RbO3I (R3m) by DFT (r2SCAN) (remark: doubtful: two programs disagree under PBEsol) => mean distance from the I site to its 3 nearest neighbours 1.816 Å